DFT results

| Compound | Case | Theory | Remark | Result |
|---|---|---|---|---|
| otherwise H-covered Si(001)-2×1 | reaction SiH3Cl(g) → SiH2Cl* + H* (dissociative adsorption; SiH2Cl goes to the Ge atom and H to the Si atom) at the two atoms of one dimer (bare Si and bare Ge), 2.36 nm² cell | HSE06-D3(BJ)//r2SCAN+rVV10 | r2SCAN+rVV10 missed its lab check on barriers | activation barrier relative to the adsorbed state 0.19 eV; E_TS relative to separated reactants -0.38 eV; barrier for the reverse reaction 1.91 eV |
| silicon (100) surface, 2×1 dimer reconstruction, with one hydrogen atom on each dimer atom | reaction Si-H* + Hf(MeCp)2Me(OMe) → Si-Hf(MeCp)2Me* + MeOH (Hf(MeCp)2Me(OMe) = methoxo(methyl)bis(methylcyclopentadienyl)hafnium), in-plane cell area 1.18 nm² | r2SCAN+rVV10 | this method missed its lab check on barriers; a lower path may exist; the saddle may be that of another motion | activation energy from the adsorbed state 1.42 eV; E_TS relative to the separated reactants 0.75 eV |